We ran DFT-r2SCAN on the face-centered cubic ruthenium metal(1 1 1) surface (8.7 Å thick layer) and found that its average DOS within approximately ±0.2 eV of the Fermi level is 1.552 states/eV per atom.
We ran DFT-r2SCAN on a (001) slab of titanium disilicide (around 8 angstroms thick, outermost titanium swapped out for hafnium) and found that its work function φ is 3.6 eV.
When a neutral Al-on-Fe antisite (13-fold site) in Fe6AlAsN2 (space group I-42m) (40-atom cell, from the pure elements) is calculated with DFT-r2SCAN (remark: doubtful: it includes the strain energy of another functional's geometry), the formation energy is 0.4 eV.
We ran DFT-PBE on the CdZnS₂(112̄0) surface (space group R3m, No. 160) (7.9 Å thick layer) (remark: doubtful: it includes the strain energy of another functional's geometry) and found that its surface energy γ is 0.3 J m-2.
When the RbInS₂(1 1 0) surface (space group I4̄2d, No. 122) (7.8 Å thick layer) is calculated with HSE06@PBE, the calculated lowest direct band-gap energy E_dir is 3.108 eV.
When the neutral Si vacancy in silicon dioxide (space group Ima2, No. 46) (supercell size: 48 atoms, chemical potential limit: O-rich) is calculated with DFT-r2SCAN, the formation energy is 7.6 eV.
When InAlNSb (space group P3m1) is calculated with DFT-PBEsol (remark: doubtful), the average band velocity magnitude at E_F is 4.000 10⁵ m/s.
When Zn₄S₃Te (space group P3m1, No. 156) is calculated with DFT-PBEsol, the mean atomic volume is 21 A^3/atom.
When V₂CN (space group P4/mmm, No. 123) is calculated with PET-OMAD-S (machine-learned potential), the E_form is -0.9 eV per atom.
We ran DFT-PBE on a Bi-on-Ti substitution (site 1 of 2) in ZrTi₃O₈ (space group Cmmm, No. 65) (1 in every 6 substituted) (remark: doubtful) and found that its net spin magnetic moment per cell is 0.496 Bohr magnetons and its highest spin magnetic moment among all atomic sites is 0.111 Bohr magnetons.
When AgNO2 (space group Imm2) is calculated with PBE+D3(BJ), the calculated lowest direct band-gap energy E_dir is 1.778 eV.
When Sn3Ge2Si4C3 (space group Cm) is calculated with SCAN (remark: doubtful: it includes the strain energy of another functional's geometry), the Ge₅Si₄C₃–Sn₅Si₄C₃ mixing energy (Cm endmembers as reference) is 22.02 meV atom⁻¹.